1. ZnCd₂MgTe₄ (Cm): BEEF-vdW cell volume per atom 34.9 Å^3/atom
2. HfMg₂GeSe₆ (R3): PET-OMAD-S (machine-learned potential) cell volume per atom 23.0 Å^3/atom